First-principles data

1. silanol-terminated SiO2(101) in the α-cristobalite structure, α_OH = 4.9 OH/nm² (single silanols only), reaction O-H* + RuCpEt(CO)2 → O-Ru(C5H5)(CO)2* + C2H6 (first ligand exchange), 1.63 nm² simulation cell: r2SCAN+rVV10 (remark: this method missed its lab check on barriers) activation barrier relative to the adsorbed state 1.31 eV, transition-state energy relative to the separated reactants 0.58 eV, reverse barrier from the adsorbed products 1.47 eV, E_a,overall incl. desorption (largest energy increase from any state to a later one) 1.31 eV
2. amorphous Si3N4 with 4.3 NH2 and 4.3 NH per nm², carrying the product of N-H* + RuCp2 → N-Ru(C5H5)* + CpH, reaction Ru(C5H5)* + H2 → RuH* + CpH, 1.16 nm² periodic slab model: optB88-vdW//r2SCAN+rVV10 (remark: not checked against measurements; from a constrained structure, not a true saddle; its edge-sharing tetrahedra may be unusually reactive; one patch of a glass that a learned potential made; the reference surface relaxed to a lower form; the slab has a lower form; the surface rearranged as it relaxed) activation energy from the adsorbed state 0.81 eV, transition-state energy relative to the separated reactants 0.71 eV
3. amorphous InGaZnO4 with a surface OH concentration of 6.9 per nm², reaction O-H* + O-BCl2* → (O)2BCl* + HCl (later ligand exchange; following O-H* + BCl3 → O-BCl2* + HCl; the grafted B is bonded to one O and one OH of the surface), 1.16 nm² simulation cell: r2SCAN+rVV10 (remark: this method missed its lab check on barriers; a higher saddle may lie on the way; no saddle was found; one patch of a glass that a learned potential made) E_a (relative to the path's starting point) 1.51 eV
4. Mo (110), bare, reaction phenol → OPh* + H* (by O-H scission), 1.12 nm² periodic slab model: RPBE//r2SCAN+rVV10 (remark: r2SCAN+rVV10 missed its lab check on barriers) activation energy from the adsorbed state 0.33 eV, transition-state energy relative to the separated reactants -0.55 eV
5. Ge(111)-2×2 with adatoms, otherwise clean, reaction Cl* + H* → HCl(g) (recombinative desorption) at an adatom and the nearest rest atom (Ge-Cl and Ge-H), 1.66 nm² simulation cell: HSE06-D3(BJ)//r2SCAN+rVV10 (remark: r2SCAN+rVV10 missed its lab check on barriers) E_act 1.37 eV, reverse barrier from the adsorbed products 0.22 eV, E_a,overall incl. desorption (largest energy increase from any state to a later one) 1.50 eV
6. H-terminated Si(111) (one H per surface Si atom), etch step (*Si)Si(OH)3 + H2O(g) + NH3(g) → *SiH + NH3(g) + Si(OH)4(g) (H2O breaking the last Si-Si back bond, with NH3 as the proton's relay; once the site has reacted with 2 H2O), lateral cell size: 1.15 nm²: rev-vdW-DF2//r2SCAN+rVV10 (remark: r2SCAN+rVV10 missed its lab check on barriers; a higher saddle may lie on the way) activation barrier relative to the adsorbed reactants 0.87 eV, transition-state energy relative to the separated reactants -0.18 eV
7. OH-terminated amorphous Al2O3 (7.2 OH nm⁻²), reaction aniline → NHPh* + H* (by N-H scission), 1.11 nm² periodic slab model: ωB97M-V//r2SCAN+rVV10 (remark: r2SCAN+rVV10 missed its lab check on barriers; one patch of a glass that a learned potential made; other bonds change too; the slab has a lower form) activation energy from the adsorbed state 1.47 eV, transition-state energy relative to the separated reactants -0.07 eV
8. AlN(10-10), with one NH2 on each top Al and one H on each top N, reaction N-AlMe(OiPr)* + N → N-Al(OiPr)(CH2)* + NH (hydrogen abstraction by a radical; following N-H* + AlMe2(OiPr) → N-AlMe(OiPr)* + CH4; the grafted Al is bonded to one N and one NH2 of the surface), 0.93 nm² cell: r2SCAN+rVV10 (remark: not checked against measurements) energy barrier relative to the adsorbed reactants 0.76 eV, transition-state energy relative to the separated reactants 0.57 eV, reverse barrier from the adsorbed products 0.10 eV, overall ΔE‡ including the desorption step (greatest rise from any state to any that follows it) 0.87 eV
9. bare TiN(100), reaction PhCOOH → C7H5O2* + H* (by O-H scission, with the H going to the surface's N; PhCOOH = benzoic acid), 1.16 nm² cell: rev-vdW-DF2//r2SCAN+rVV10 (remark: r2SCAN+rVV10 missed its lab check on barriers; a structure isn't fully relaxed; the path was followed in a higher electronic state) activation energy from the adsorbed state 0.19 eV, transition-state energy relative to the separated reactants -1.25 eV
10. non-crystalline HfF4, ligand transfer F* + BCl3 → Cl* + BFCl2, which hands Cl to a top Hf atom (originally bonded to 6 F), in-plane supercell area: 1.39 nm2: rev-vdW-DF2//r2SCAN+rVV10 (remark: r2SCAN+rVV10 missed its lab check on barriers; a ligand has nearly transferred in the adsorbed state; a lower path may exist; much of the barrier may be the way back from a partly reacted state; one site of one small amorphous model) activation barrier relative to the adsorbed state 0.06 eV
11. F-covered monoclinic HfO2(-111), 18.3 F atoms/nm², ligand transfer F* + AlCl(CH3)2 → Cl* + AlF(CH3)2, which hands Cl to a top Hf atom (originally bonded to 5 F and 3 O; already with 1 Cl in place of as many F), in-plane supercell area: 1.31 nm2: r2SCAN+rVV10 (remark: this method missed its lab check on barriers; a lower path may exist; the starting surface has a lower form; the surface is metastable, as it has a lower form) activation barrier relative to the adsorbed state 0.81 eV, transition-state energy relative to the separated reactants -0.64 eV, reverse barrier from the adsorbed products 0.23 eV
12. α-AlF3(01-12), five-coordinated site, ligand transfer F* + GaCl3 → Cl* + GaFCl2, which hands Cl to a top Al atom (originally bonded to 5 F), in-plane supercell area: 1.92 nm2: rev-vdW-DF2//r2SCAN+rVV10 (remark: r2SCAN+rVV10 missed its lab check on barriers; no saddle was found; the ligand ends on another atom) activation barrier relative to the adsorbed state 2.10 eV
13. hydroxylated m-ZrO2(-111) with 4.5 bridging OH/nm², reaction C3H9OSi* + H2O → C3H10OSi + OH* at a full inhibitor layer of (dimethylamino)trimethylsilane (bound by SiMe3(NMe2) + H* → SiC3H9* + C2H7N; 3.0 per nm²), 1.33 nm² periodic slab model: rev-vdW-DF2//r2SCAN+rVV10 (remark: r2SCAN+rVV10 missed its lab check on layers' densities and losses; a higher saddle may lie on the way) activation energy from the adsorbed state 0.84 eV, transition-state energy relative to the separated reactants 0.15 eV
14. clean Ge(001)-2×1, reaction SiH3CH3(g) → SiH2CH3* + H* (dissociative adsorption; SiH2CH3 goes to the Ge atom and H to the B atom) at the two atoms of one dimer (bare Ge and bare B), 2.56 nm² cell: HSE06-D3(BJ)//r2SCAN+rVV10 (remark: r2SCAN+rVV10 missed its lab check on barriers; a barrierless path may exist; a higher saddle may lie on the way; a lower path may exist; the saddle covers only a later part of the step; the saddle may be that of another motion) E_a (relative to the path's starting point) 0.15 eV, transition-state energy relative to the separated reactants -0.74 eV, reverse reaction barrier 1.20 eV
15. fluorinated β-Ga2O3(010), with 11.6 F per nm², ligand transfer F* + SiCl4 → Cl* + SiFCl3, which hands Cl to a top Ga atom (originally bonded to 3 F and 2 O; already with 1 Cl in place of as many F), 1.37 nm² cell: rev-vdW-DF2//r2SCAN+rVV10 (remark: r2SCAN+rVV10 missed its lab check on barriers; a lower path may exist; the surface is metastable, as it has a lower form) activation barrier relative to the adsorbed state 1.27 eV, transition-state energy relative to the separated reactants 0.80 eV, reverse barrier from the adsorbed products 1.73 eV, E_a,overall (largest rise from any state to a later one, incl. desorption) 1.27 eV
16. borophosphosilicate glass with three B and two P to 14 Si (modelled as Si28B6P4O75), reaction P=O + H2O → P(OH)-OH of one molecule with one P=O bond, mean over 3 typical bonds: rev-vdW-DF2 on r2SCAN+rVV10 geometries (remark: barely checked against measurements; the glass is a bond-switching model; probably about 0.2 eV too low, to judge by coupled cluster on molecules; at some sites it includes the molecule's move from another atom, where it may react more easily) E_TS − E(lowest state of the molecule beside the bond) 1.43 eV
17. amorphous WO3 with 4.1 OH per nm² (a model of tungsten's native oxide), reaction O-H* + butanal → O-(butanal·H)*, 1.46 nm² cell: r2SCAN+rVV10 (remark: this method missed its lab check on barriers; one patch of a glass that a learned potential made) activation energy from the adsorbed state 0.53 eV, transition-state energy relative to the separated reactants -0.55 eV
18. W (110), bare, reaction nPrCOOH → C4H7O2* + H* (by C-H scission; nPrCOOH = butanoic acid), 1.13 nm² periodic slab model: RPBE//r2SCAN+rVV10 (remark: r2SCAN+rVV10 missed its lab check on barriers; the adsorbed molecule has a nearly broken bond) activation energy from the adsorbed state 0.55 eV
19. Ru (0001), bare, reaction EtI → I* + C2H5* (EtI = iodoethane), 1.01 nm² periodic slab model: r2SCAN+rVV10 (remark: this method missed its lab check on barriers) activation energy from the adsorbed state 0.15 eV, transition-state energy relative to the separated reactants -1.47 eV
20. otherwise clean 2×1-reconstructed Si(001) with one C atom at the closest like top site that shares no bond with the site, reaction SiH2Cl* → SiHCl* + H* (decomposition of an adsorbed fragment; the group's H moves to a surface Si atom that is three or more bonds from its site, and its Si atom bonds to a surface C atom that is two bonds from its site) at the two atoms of one dimer (Si-SiH2Cl and Si-Cl), 2.36 nm² simulation cell: rev-vdW-DF2//r2SCAN+rVV10 (remark: r2SCAN+rVV10 missed its lab check on barriers; a lower path may exist; the reference surface relaxed to a lower form) E_act 1.40 eV, reverse reaction barrier 1.77 eV
21. clean GaP (110) facet, reaction Mg(C5H5)2(g) → MgC5H5* + C5H5* (dissociative adsorption; MgC5H5 goes to the Ga atom and C5H5 to the P atom) at two top atoms that surface each other across a trough (bare Ga and bare P), 1.25 nm² simulation cell: ωB97M-V//r2SCAN+rVV10 (remark: r2SCAN+rVV10 missed its lab check on barriers; the saddle covers only part of the step) activation barrier relative to the adsorbed state 1.30 eV, transition-state energy relative to the separated reactants 0.20 eV, reverse barrier (from the adsorbed state) 0.22 eV, max(E_j − E_i) over all states i and later states j of the reaction path 1.30 eV
22. Rh(111) with 1.0 F/nm² on the terrace, etch step *Rh + *F → RhF(g) (the Rh is an adatom, and takes F from the terrace), in-plane supercell area: 0.99 nm2: rev-vdW-DF2//r2SCAN+rVV10 (remark: not checked against measurements; its electronic state is in doubt; r2SCAN+rVV10's magnetism here may be an artefact; the saddle may be that of another motion) E_act 0.11 eV, reverse barrier from the adsorbed products 0.25 eV
23. (-111) surface of β-ZrF4, ligand transfer F* + Sn(acac)2 → acac* + SnF(acac), which hands acac to a top Zr atom (originally bonded to 6 F), in-plane supercell area: 1.80 nm2: r2SCAN+rVV10 (remark: this method missed its lab check on barriers; a lower path may exist; no saddle was found) activation barrier from the start of the path 0.00 eV, E_a,overall (largest rise from any state to a later one, incl. desorption) 1.35 eV
24. non-crystalline Hf2Si2O5N2, reaction Si-O + H2O → Si-OH + H-O of one molecule with one Si-O bond, at one 1.62 Å bond selected for low transition-state and product energies, attacked Si coordinated by 3 O and 1 N, leaving O by 2 Si, Si–O–Si angle 132°: rev-vdW-DF2 on r2SCAN+rVV10 geometries (remark: barely checked against measurements; a learned potential made the glass; other bonds change too; probably about 0.2 eV too low, to judge by coupled cluster on molecules; the search is unsure in glasses with a metal; includes the molecule's move from another atom, where it may react more easily) E_TS − E(lowest state of the molecule beside the bond) 1.52 eV